DFT-PBEsol predicts that Co_3/c-TaN(100) (clean surface, distorted cubic substrate) (minimum-energy surface-parallel geometry) (remark: a soft, vacancy-free slab, unlike the real crystal) has a shortest Co-Co internuclear distance in the cluster of 2.37 Å, a shortest interatomic distance to N in the surface of 1.79 Å, a Σq_Bader over the cluster atoms of -0.39 e, a total Hirshfeld spin moment of the cluster of 3.0 μB and an adhesion energy of the cluster to the support, without cluster relaxation energy (positive = attractive) of 8.37 eV.